DFT results

At the dielectric-dependent r2SCAN hybrid on r2SCAN geometries level, Ge interstitial at the 30° Shockley partial dislocation in silicon (Si) (Fd3̄m) (Burgers vector 1/6⟨112⟩, line along ⟨110⟩, glide plane (111), core structure: glide set, with its core atoms paired along the line, one defect per 15.4 Å of line) (remark: the same calculation in r2SCAN missed its lab check) shows an E_b to the dislocation (E_b > 0 attractive), E_F at midgap, q_core = 0, q_bulk = +2 of 1.73 eV.
According to r²SCAN, F_C at the C core of the vacancy-type Frank partial dislocation in silicon carbide (SiC) (P6₃mc) (4H polytype, Burgers vector 1/4[0001], line along ⟨11-20⟩, fault plane (0001), lowest core structure found, one defect per 12.3 Å of line) (remark: this method missed its lab check in Si) has an E_b to the dislocation (E_b > 0 attractive), E_F − E_VBM = 0.57 eV of 3.91 eV and an E_b to the dislocation (E_b > 0 attractive), E_F − E_VBM = 1.74 eV of 4.75 eV.
According to HSE06 on r2SCAN geometries, Ga-site Au at the 90° As-core Shockley partial in gallium arsenide (GaAs) (F4̄3m) (Burgers vector 1/6⟨112⟩, line along ⟨110⟩, glide plane (111), core structure: glide set, with the double-period reconstruction, one defect per 16.0 Å of line) (remark: the same calculation in r2SCAN missed its lab check in Si; includes the potential of a charged line, which depends on the cell) has an E_b to the dislocation (E_b > 0 attractive), E_F − E_VBM = 0.25 eV of 1.15 eV and an E_b to the dislocation (E_b > 0 attractive), E_F − E_VBM = 1.11 eV of 1.32 eV.